bare (110) face of GaAs, surface As atom (bonded to 2 Ga, and to O of the adsorbate; 1.2 Å above the adsorbate-free surface's top heavy atom) beside intact adsorbed O2, coverage = 0.74/nm2 by r2SCAN+rVV10 (remark: a bond of the surface opens) → distance from As to its nearest bonded Ga neighbour 2.50 angstrom, largest bond length d(As–Ga) 2.52 angstrom, As–O bond length to the adsorbate 1.87 angstrom